DFT results

## Ca2Cl5Rb (Immm)
r2SCAN+rVV10 results
formation energy: -2.7 eV per atom

## ScCuZn (P-6m2)
r²SCAN results
formation energy: -0.3 eV per atom

## BaLaMgO6Ru (I-4)
r²SCAN results
formation energy: -2.7 eV per atom

## FeIrRuW (Pmmm)
r²SCAN results
formation energy: -0.1 eV per atom

## NPdVZr2 (P4/mmm)
r²SCAN results
formation energy: -1.0 eV per atom

## La3Se6Y2 (R-3m)
r2SCAN+rVV10 results
formation energy: -2.2 eV per atom

## As2Pd4Sn2Sr3 (P-3m1)
r²SCAN results
formation energy: -0.8 eV per atom

## GaO6TeTl (P-31c)
r²SCAN results
formation energy: -1.3 eV per atom

## YCu5In7 (Imm2)
r²SCAN results
formation energy: -0.1 eV per atom

## Mo2TaV5 (I4/mmm)
r²SCAN results
formation energy: 0.0 eV per atom

## CrMg2Nb2O8 (C2/c)
r2SCAN+U results
formation energy: -2.9 eV per atom

## Au8In2Zn3 (Cmmm)
r²SCAN results
formation energy: -0.1 eV per atom

## Mo6NbTi (P4/mmm)
r²SCAN results
formation energy: -0.1 eV per atom

## Co2F7K2 (Ama2)
r2SCAN+U results
formation energy: -2.6 eV per atom

## AlBa2InPd6 (C2/m)
r²SCAN results
formation energy: -0.6 eV per atom

## C3Ga2N3Ti8 (P-3m1)
r²SCAN results
formation energy: -1.3 eV per atom

## Na3Sc2NpS6 (C2/m)
r²SCAN results
formation energy: -2.0 eV per atom

## AgIrLa2Pd (P4/nmm)
r²SCAN results
formation energy: -0.7 eV per atom

## C11H17ClO3Pd (P-1)
r2SCAN+rVV10 results
formation energy: -0.3 eV per atom

## Cr3F12NaTl2 (C2/m)
r2SCAN+U results
formation energy: -2.8 eV per atom

## Nb11Ti (Cmmm)
r²SCAN results
formation energy: 0.0 eV per atom

## C4H6N6O (Cc)
r2SCAN+rVV10 results
formation energy: -0.1 eV per atom

## Br8HgTlV2 (P1)
r2SCAN+U+rVV10 results
formation energy: -0.8 eV per atom

## Nb3O6Zr (R-3)
r²SCAN results
formation energy: -2.9 eV per atom

## Cl6CoCs2Rb (Fm-3m)
r2SCAN+U+rVV10 results
formation energy: -1.7 eV per atom

## RbGdTeS (R3m)
r2SCAN+rVV10 results
formation energy: -1.9 eV per atom

## HoLiS4Zr (Imma)
r²SCAN results
formation energy: -2.0 eV per atom

## Sr2YPt4Ge3 (P-4m2)
r²SCAN results
formation energy: -0.9 eV per atom

## Bi2Pd2Sr (P4/nmm)
r2SCAN+rVV10 results
formation energy: -0.6 eV per atom

## CaRh3Sc2 (P4/mmm)
r²SCAN results
formation energy: -0.8 eV per atom

## Ag2S3Si (C2/c)
r²SCAN results
formation energy: -0.4 eV per atom

## Fe2MnV (P4/mmm)
r²SCAN results
formation energy: 0.0 eV per atom